Simulation summary

## Fe$_{3}$Ni$_{5}$(11$\bar{2}$0) surface (space group R3m), 4.9-Å-thick slab
r2SCAN results
density of states N(E) averaged over approximately E$_{F}$ ± 0.2 eV: 0.830 states/eV per atom
spin polarization P close to the Fermi level: -63.77 %
maximum local spin moment: 3.252 μB

## U$_{2}$SbN$_{2}$(11$\bar{2}$0) surface (space group P$\bar{3}$m1), 7.6-Å-thick slab
HSE06 results
density of states N(E) averaged over approximately E$_{F}$ ± 0.2 eV: 0.121 states/eV per atom
spin polarization P close to the Fermi level: 35.34 %
maximum local spin moment: 1.431 μB